Computed values

C6H6BrClKNO3S [P21/c] by r2SCAN+rVV10 => average Bader volume of Br 33.2 Å^3, average Bader volume of Cl 29.4 Å^3
Ni2GaSe3 [Cc] by r2SCAN => average Bader volume of Ni 14.4 Å^3, average Bader volume of Ga 14.8 Å^3, average Bader volume of Se 27.1 Å^3
Co3VSe2S2 [Cmm2] by r2SCAN => average Bader volume of Co 13.4 Å^3, average Bader volume of V 9.8 Å^3, average Bader volume of Se 28.5 Å^3, average Bader volume of S 24.8 Å^3
K3Mn2USe6 [C2/m] by r2SCAN+rVV10 => average Bader volume of K 21.0 Å^3, average Bader volume of Mn 13.0 Å^3, average Bader volume of U 19.7 Å^3, average Bader volume of Se 34.4 Å^3
V2MoCr8 [C2/m] by r2SCAN => average Bader volume of V 12.1 Å^3, average Bader volume of Mo 16.7 Å^3, average Bader volume of Cr 13.0 Å^3
Sc(OH)Br2·5H2O [P-1] by r2SCAN+rVV10 => average Bader volume of Sc 8.4 Å^3, average Bader volume of O 17.5 Å^3, average Bader volume of H 2.2 Å^3, average Bader volume of Br 39.8 Å^3
NbCo6Al5 [Cmmm] by r2SCAN => average Bader volume of Nb 12.6 Å^3, average Bader volume of Co 17.2 Å^3, average Bader volume of Al 5.7 Å^3
NaCuTiS3 [Pnma] by r2SCAN => average Bader volume of Na 9.5 Å^3, average Bader volume of Cu 11.8 Å^3, average Bader volume of Ti 8.9 Å^3, average Bader volume of S 26.7 Å^3
Nd2NiMnO6 [P21/c] by r2SCAN+U => average Bader volume of Nd 15.5 Å^3, average Bader volume of Ni 8.1 Å^3, average Bader volume of Mn 6.5 Å^3, average Bader volume of O 11.4 Å^3
Pd4Pt5Cu [P4/mmm] by r2SCAN => average Bader volume of Pd 13.9 Å^3, average Bader volume of Pt 16.4 Å^3, average Bader volume of Cu 10.0 Å^3
FrNH2 [P21/m] by r2SCAN => average Bader volume of Fr 43.7 Å^3, average Bader volume of N 22.1 Å^3, average Bader volume of H 5.4 Å^3
Pu2H4Se [R-3m] by r2SCAN => average Bader volume of Pu 19.3 Å^3, average Bader volume of H 7.3 Å^3, average Bader volume of Se 26.5 Å^3